r2SCAN meta-GGA gives GeSiO$_{4}$ [P3$_{1}$21] (remark: with most of the surface rearranged) an elongation of the equilibrium shape of 1, a flatness of the equilibrium shape of 1.1, a mean surface energy of the equilibrium shape of 1.02 J/m² and a formation energy of a 5 nm particle of -2.255 eV per atom. r2SCAN meta-GGA gives the (001) facet of TaWB$_{2}$ [P2$_{1}$/m] a work function of 3.75 eV. rev-vdW-DF2 gives BaSrAs [R$\bar{3}$m] an energy of formation of -0.90 eV per atom. r2SCAN meta-GGA gives Ag4TiGe3Te8 [R-3m] a bulk modulus of 59 GPa. r2SCAN+U+rVV10 gives HgCo$_{3}$Si$_{4}$O$_{11}$Cl$_{2}$ [Cm] a bulk modulus of 58 GPa. r2SCAN+rVV10 predicts that NbPo$_{2}$ [P6$_{3}$/mmc] has a calculated band gap of 0.00 eV. HSE06 hybrid DFT gives SrLaAlTiO$_{6}$ [P4mm] a calculated least direct gap of 3.64 eV, a calculated band gap with spin-orbit coupling of 3.35 eV, a density of 5.82 g/cm³ and an energy above competing phases of 14 meV/atom. r2SCAN meta-GGA gives BiRhS [P21/c] an energy of formation of -0.34 eV per atom. Experiment gives InS (β, orthorhombic) a smallest direct gap of 2.58 eV. G0W0 from r2SCAN predicts that InS [P6$_{3}$/mmc] (start: r²SCAN) has a least direct gap by G0W0 from r2SCAN of 1.94 eV and an excess of the least direct gap over the band gap by G0W0 from r2SCAN of 0.00 eV. the study of doping limits (r2SCAN, against HSE06's band edges) predicts that In$_{2}$(CN$_{2}$)$_{3}$ [R$\bar{3}$c] has a p-type doping limit above the valence-band top of 1.37 eV, a n-type doping limit below the conduction-band bottom of -0.35 eV and a higher doping limit of 1.37 eV. r2SCAN+U predicts that TlAl7Cr7GeSb8O48 [C2] has a shear modulus of 111 GPa and a Young's modulus of 287 GPa. r2SCAN meta-GGA predicts that RbSc$_{4}$As$_{3}$Te$_{2}$ [R$\bar{3}$m] has a density of 4.91 g/cm³, an energy above competing phases of 50 meV/atom, a cohesive energy of 4.50 eV/atom and a states at Fermi level of 0.13 per eV per atom.